- amorphous HfO2 with 6.7 OH per nm², tris(dimethylamino)(methyl)silane adsorbed, 1.19 nm² cell: transition-state theory on ωB97M-V//r2SCAN+rVV10 (remark: not checked against measurements; one patch of a glass that a learned potential made) k_B T² d ln k_des/dT for molecular desorption at 250 °C 1.13 eV, lg(k_des/s⁻¹), molecular desorption, T = 150 °C 6.3, lg(k_des/s⁻¹), molecular desorption, T = 250 °C 8.9, lg(k_des/s⁻¹), molecular desorption, T = 350 °C 10.6, lg(k_des/s⁻¹), molecular desorption, T = 450 °C 11.8
- GeH4 adsorbed on TiN(111), with a full layer of NH in the places of the next N, coverage 1.08 per nm², intact: r2SCAN+rVV10 (remark: an idealized termination) shortest nonbonded distance from Ge of the adsorbed species to H of the substrate surface 2.99 Å, largest change in Ge-H bond length on adsorption 0.003 Å
- ZrSi2 [Cmcm], Vac_Zr defect: r2SCAN + transition-state theory with r2SCAN vibrations (remark: this method missed its lab check on diffusion in compounds; a lower path may exist) log10(D_defect,c / cm² s⁻¹) at 300 °C -44.3
- CH2CCHCH adspecies on the Si-terminated (011) surface of PtSi (cell axes b < a < c): RPBE//rev-vdW-DF2 (remark: the same calculation in rev-vdW-DF2 missed its lab check) formation energy ΔE_f with respect to gaseous CH4 and H2 4.76 eV
- W on Ga's site with added H near the interface of amorphous Al2O3 on amorphous InGaZnO4, 0.5 Å into the amorphous InGaZnO4 from interface 1: HSE (remark: one site in one model; includes a wider rearrangement of the stack; not checked against measurements) binding energy E_b referenced to an isolated H atom, positive for a bound state, with the defect charge unchanged at +2 2.31 eV
- NaMo6Se8 [R-3], r2SCAN structure: r2SCAN + SOC mean Fermi velocity v_F 1.63 ×10⁵ m/s
- clean NiSi(010) (Pnma setting, b the shortest axis), surface Si atom (bonded to 4 Ni and Si, and to C of the adsorbate; level with the adsorbate-free surface's top heavy atom; one of 3 alike) beside intact adsorbed benzene, coverage 0.89 per nm²: RPBE ΔSCF on r2SCAN+rVV10 geometries (remark: its lab check passed, but had no case like this; the thin slab distorts; the surface is metastable, as it has a lower form) BE(Si 2p3/2) relative to the Fermi edge with single-line experimental calibration 99.65 eV, Si 2p3/2 core-level shift with respect to the substrate line -0.03 eV
- gas-phase dissociative electron attachment e⁻ + SnH3(iPr) → SnH2(iPr)⁻ + H: CCSD(T)//ωB97X-D3(BJ) (remark: not checked against measurements) E_th (thermochemical, 0 K) 1.39 eV
- gas-phase reaction SnF3(OH) → SnF3 + OH: a collision-limit estimate on r2SCAN-D4//PBE0-D3(BJ) (remark: not checked against measurements) log10 k_∞ (s⁻¹), upper bound, 200 °C -20.3, log10 k_∞ (s⁻¹), upper bound, 300 °C -13.7, log10 k_∞ (s⁻¹), upper bound, 400 °C -9.1
- Σ43 (335)[1-10] symmetric tilt grain boundary in fcc Rh: r2SCAN + Landauer transport (remark: this method missed its lab check; a lower structure may exist) areal resistance 0.413 fΩ m², mean electron reflectivity 48.4 %, specific Landauer conductance (per unit area) 1.172 ×10¹⁵ S/m²
- MoSi2 [I4/mmm], C11b structure, in biaxial tension in (100), equal strains in the plane, free along its normal: r²SCAN (remark: past the first instability in r2SCAN) ΔV/V_0 at 10% biaxial strain 15.6 %, ΔV/V_0 at 12% biaxial strain 18.2 %, ΔV/V_0 at 13% biaxial strain 19.2 %, ΔV/V_0 at 13.5% biaxial strain 19.8 %, ΔV/V_0 at 14% biaxial strain 19.9 %
- amorphous indium gallium zinc oxide with an atomic ratio of In:Ga:Zn = 1:1:2, O atom (bonded to 2 In, 1 Ga and 1 Zn at 2.00 to 2.28 Å), defect-free, quenched sample 6: r²SCAN (remark: such values missed their lab check; a learned potential made the glass) ¹⁷O quadrupolar coupling constant C_Q 2.35 MHz, EFG asymmetry parameter η 0.29
- CH3CC adspecies on the Si-terminated (011) surface of IrSi (cell axes b < a < c): rev-vdW-DF2 closest C(ads)–Si(surf) contact 1.80 Å, closest C(ads)–Ir(surf) contact 2.08 Å, longest C-C bond length in the adsorbate 1.49 Å, intramolecular C–H bond length of the adsorbed species 1.10 Å
- fluorite-type AuAl2, r2SCAN structure: PBEsol + Boltzmann transport with a constant mean free path (remark: not checked against measurements) orbital MR (B ⊥ I, Bλ = 100 T nm, three-axis average) 0.80 %, orbital MR (B ⊥ I, Bλ = 1000 T nm, three-axis average) 22 %, orbital LMR at B × MFP = 100 T nm (mean of three axes) 0.82 %, orbital LMR at B × MFP = 1000 T nm (mean of three axes) 18 %
- one Hf atom on free-standing pristine hexagonal bilayer SiO2, where it lands, in a periodic sheet of 84 atoms: HSE06+rVV10 on r2SCAN+rVV10 geometries highest occupied eigenvalue aligned to the electrostatic vacuum potential on the atom's side -5.67 eV, LUMO level, with the atom-side vacuum level as zero -4.21 eV
- dried amorphous SiO2 substrate with exposed, strained silicon sites and 1.4 × 10¹⁴ free OH groups per cm², O atom (bonded to H and C, and to Si of the surface) of intact adsorbed iPrOH, coverage 0.69 per nm²: r2SCAN ΔSCF on r2SCAN+rVV10 geometries (remark: not checked against measurements; one small patch, and a learned potential made the glass; the surface is metastable, as it has a lower form; at best metastable, as a reacted form is lower) core-level O 1s binding-energy shift (relative to O bonded to H and C in gaseous iPrOH) 2.56 eV, initial-state part of the O 1s shift (relative to O bonded to H and C in gaseous iPrOH) 3.76 eV, final-state (screening) part of the O 1s shift (relative to O bonded to H and C in gaseous iPrOH) -1.20 eV
- amorphous Al2O3 with 7.2 OH per nm², tetrakis(dimethylamido)molybdenum adsorbed on a full inhibitor layer of aniline (bound by aniline + OH* → C6H6N* + H2O; 4.5 per nm²), less one molecule per cell,, 1.11 nm² cell: HSE06-D3(BJ)//r2SCAN+rVV10 (remark: not checked against measurements; one patch of a glass that a learned potential made; the slab has a lower form) molecular adsorption energy (negative if bound) -0.78 eV
- parallel-aligned van der Waals bilayer of HfS2 atop GaS undergoing the AbbA BcA to AbbA CaB sliding transition, sites lettered from the bottom, anions in capitals, strained to a common lattice: LDA (remark: not checked against measurements) in-plane lattice parameter a 3.547 Å, change in the potential step ΔV = V(vacuum above) − V(vacuum below) 98.3 mV, reversible 2D polarisation P_⊥ (half the absolute change in perpendicular dipole moment per unit area) 0.435 pC/m, sliding barrier (out of AbbA BcA stacking) 22.97 meV per unit cell, sliding barrier per area (out of AbbA BcA stacking) 2.108 meV/Å², sliding barrier (out of AbbA CaB stacking) 4.35 meV per unit cell
- Langmuir–Hinshelwood step Al(CH3CH(CH2)CH3)2* + TiF4* → Al(CH3CH(CH2)CH3)2F* + TiF3* on the Al-terminated Al3Ti(110) slab: RPBE//rev-vdW-DF2 (remark: this method puts whole depositions too far uphill) ΔE_rxn (species adsorbed separately) 0.62 eV
- aqueous conversion of [In(C6H5N3)(H2O)5]³⁺ (octahedral, singlet, ligand bound by 1 ring N, protonated at ring N) to [In(C6H5N3)(H2O)7]³⁺ (square antiprismatic, singlet, ligand bound by 1 ring N, protonated at ring N), balanced by liquid water; ligand, in any protonation state: benzotriazole: ωB97M-V/SMD//B3LYP-D4 with no outer waters (remark: not checked against measurements) standard-state Gibbs free energy change (25 °C) 32.1 kJ mol⁻¹
- Mo(110)-(2×1)-O (θ = 1/2, 3-fold hollow sites), C atom (bonded to H, 2 C and Zr; one of 5 alike) of intact adsorbed ZrCp(NMe2)3, coverage 0.89 per nm²: PBEsol ΔSCF on r2SCAN+rVV10 geometries (remark: its lab check passed, but had no case like this; at best metastable, as a reacted form is lower; a charge-transfer final state, so the main line may lie higher) BE(C 1s) relative to the Fermi edge with single-line experimental calibration 284.92 eV
- non-crystalline InGaZnO4, O atom (bonded to 2 In, 1 Ga and 1 Zn; 2.99 Å from the defect) at an O vacancy (charge 0; the missing O was bonded to 3 In and 1 Zn; nearest metals Zn at 1.6 Å, In at 2.0 Å, In at 2.3 Å, In at 2.5 Å and Zn at 3.0 Å): LAK on r2SCAN geometries (remark: such values missed their lab check; a learned potential made the glass) ¹⁷O quadrupolar coupling constant C_Q 1.84 MHz
- GaN, Vac_Ga–Ge_Ga, charge 0, spin 1, about C1 symmetry: r2SCAN on HSE06 geometries total net spin on gallium atoms -0.04 electrons, total net spin on germanium atoms 0.00 electrons, total net spin on nitrogen atoms 2.04 electrons
- the gas-phase dissociation MnOBr2 → MnOBr + Br: PBE0-D3(BJ)//ωB97X-D3(BJ) (remark: not checked against measurements) bond strength (BDE, 0 K) 2.27 eV